crystal  system  functional  Bader partial charge q on one boron atom lying 1.1 Å from the defect center [e]  N Bader charge (mean of 2 atoms, 1.7 Å from defect centre) [e]  Bader partial charge q on one boron atom lying 2.0 Å from the defect center [e]  Bader partial charge q on one boron atom lying 2.2 Å from the defect center [e]  Bader partial charge q on one boron atom lying 2.6 Å from the defect center [e]  Bader partial charge q on one nitrogen atom lying 2.6 Å from the defect center [e]
h-boron nitride  pair made of a B-on-N antisite and Al on the B site (B_N–Al_B), at the experimental lattice parameters, charge state +2  r2SCAN  1.51  -2.25  1.41  1.00  2.22  -2.23